Q: What does r2SCAN+rVV10 with HSE06 band edges give for orthorhombic NiB(110) on a cubic Y2Ti2O7(110) substrate (remark: this method failed a lab check: a barrier's change between two metals on one substrate)?
A: The electron barrier is 0.94 eV and the hole barrier is 3.56 eV.

Q: What does r2SCAN+rVV10 with HSE06 band edges give for monoclinic MoO2(10-1) on a tetragonal Cu2CdSnTe4(101) substrate (remark: this method failed a lab check: a barrier's change between two metals on one substrate)?
A: The electron barrier is 0.03 eV and the hole barrier is 0.48 eV.

Task: estimate the r2SCAN with hybrid band edges result for a film of Hf0.8Zr0.2O1.71N0.19 on GaN (remark: a learned potential made the glass; this method failed a lab check: barrier for electrons).
Answer: electron barrier 1.497 eV

Task: estimate the r2SCAN with HSE06 band edges result for TaB on GaN(000-1) (remark: this method failed its lab check).
Answer: electron barrier -0.07 eV and hole barrier 3.22 eV

Task: estimate the r2SCAN+rVV10 with HSE06 band edges result for orthorhombic Cr3C2(001) on a cubic PbTiO3(100) substrate (remark: this method failed a lab check: a barrier's change between two metals on one substrate).
Answer: electron barrier 0.25 eV and hole barrier 2.45 eV

Q: What does r2SCAN+rVV10 with HSE06 band edges give for Co(0001) on GaPO4(01−12) (berlinite structure)?
A: The electron barrier is 3.03 eV.

Q: What does r2SCAN+rVV10 with HSE06 band edges give for a CuAu(101)/4H-type SiC(11−20) stack?
A: The electron barrier is 1.81 eV.

Task: estimate the r2SCAN with HSE06 band edges result for NbB2 on 4H-SiC(0001) (remark: this method failed its lab check).
Answer: electron barrier 0.30 eV and hole barrier 2.84 eV

Task: estimate the r2SCAN with HSE06 band edges result for Mo2S3 on In2AsP(001) (remark: this method failed its lab check).
Answer: electron barrier 0.25 eV and hole barrier 0.50 eV

Task: estimate the r2SCAN with HSE06 band edges result for W on Ge(110).
Answer: electron barrier 0.49 eV and hole barrier 0.16 eV
In experiments on W on Ge, the Schottky barrier for electrons is 0.48 eV (300 K).

Q: What does r2SCAN+rVV10 with HSE06 band edges give for P63/mmc NiAs(10-10) on P212121 BaSiO3(001) (remark: this method failed a lab check: a barrier's change between two metals on one substrate)?
A: The electron barrier is 3.42 eV and the hole barrier is 3.04 eV.

Q: What does r2SCAN with HSE06 band edges give for Cu2Sb on 4H-SiC(000-1) (remark: this method failed its lab check)?
A: The electron barrier is 1.88 eV and the hole barrier is 1.26 eV.